Calculated properties

At the PBEsol level, PtPdSi₂ (space group No. 11) (superlattice with 3/3 periodicity) shows a crystal density of 10.08 g/cm^3, a mean nearest-neighbour distance of 2.425 Å, a lattice parameter a of 5.963 Å, a unit-cell parameter b of 3.550 Å, a lattice parameter c of 16.70 Å and a cell angle beta (conventional cell) of 90.04 °.

At the PBE level, PtNiRu₂GeSi₃ (space group No. 6) (superlattice with 2/2 periodicity) shows a crystal density of 9.037 g/cm^3, a mean nearest-neighbour distance of 2.407 Å, a lattice parameter a of 6.312 Å, a unit-cell parameter b of 3.144 Å, a lattice parameter c of 11.35 Å and a cell angle beta (conventional cell) of 90.11 °.